Q: What does PBEsol give for neutral Si on the Pd site in HfPd2Si2 in I4/mmm, No. 139 (25-site supercell)?
A: The density of states within about 0.4 eV of the Fermi level is 0.356 states/eV per atom.

Q: What does r2SCAN give for Mo substituting for Ti in Ti3IrPdIn3 in P-6 (1 in 9)?
A: The density of states within about 0.4 eV of the Fermi level is 0.642 states/eV per atom.